rhombohedral ZnPd2MnSc4 in R-3m by PET-OMat-S (machine-learned potential) => lowest optical phonon at the zone centre (negative if imaginary) 76.93 cm⁻¹
cubic MnNaCsH6 in F-43m by PBEsol+DMFT => computed band gap 2.75 eV
orthorhombic NbTaAuSb3 in I2_12_12_1 by HSE06 hybrid DFT => density of states within about 0.4 eV of the Fermi level 0.402 states/eV per atom
cubic AlCu2Ti in Fm-3m, biaxial ε∥ = +1.2%, (111) plane by HSE06 hybrid DFT => computed band gap 0.00 eV
Mn2Al in I4/mmm, -0.5% biaxial strain in the (110) plane by HSE06 hybrid DFT => volume 11.1 Å³ per atom
rhombohedral NiCrF6 in R-3, biaxial ε∥ = -3%, (0001) plane by DFT (PBEsol) => magnetic moment 0.00 μB per atom
orthorhombic Ni3Ti in Pmmn by SevenNet-l3i5 (machine-learned potential) => bulk modulus 214 GPa
trigonal Al2Co8MoTi in P3m1 by r2SCAN meta-GGA => density of states within about 0.4 eV of the Fermi level 0.952 states/eV per atom, spin polarisation near the Fermi level -39.01 %, largest spin moment on one atom 1.812 μB
CrHgO2 in R-3m, spins parallel by HSE06 hybrid DFT => largest spin moment on one atom 2.544 μB
CsK3S2 in P-4m2 by r2SCAN meta-GGA (remark: without LO-TO splitting) => highest zone-center phonon 184 cm⁻¹
orthorhombic Hg2SeTe in I2_12_12_1 by r2SCAN meta-GGA => formation energy -0.21 eV per atom
NbIrGa5 in P4/mmm, at 15 GPa by LAK => volume 15.4 Å³ per atom